Calculated properties

CoFe2 in P-3m1 ((0001) plane strained biaxially by +2.4%, remaining dimensions unchanged) was studied in TM, where its net magnetic moment μ equals 2.3 μB per atom.

Within DFT-PBEsol, V2RhPd in P4/mmm is found to have a min. optical phonon freq. at Γ (imag. as negative) of 106.5 cm-1.